Simulation summary

Si on Al's site near the interface of amorphous Al2O3 on amorphous InGa3Zn2O8, 5.0 Å into the amorphous Al2O3 from interface 2, at a site bonded to 5 O by HISS (remark: one site in one model; shallow levels aren't counted) → charge state stable throughout the band gap of amorphous InGa₃Zn₂O₈ 1 e